Simulation summary

Within r²SCAN, antifluorite Ca₂Sn (-1% uniaxial strain along [001]) is found to have an atomic volume of 35.7 Å³ per atom.